Task: estimate the DFT-PBE result for CdHf5 (space group #189).
Answer: mean density of states in a window of roughly ±0.2 eV centred on EF 0.800 states/eV per atom

Task: estimate the AM05 result for ZnMgGa2Ge2 (space group P3m1) (on the lattice of LiMgGa2Ge2).
Answer: mean density of states in a window of roughly ±0.2 eV centred on EF 0.329 states/eV per atom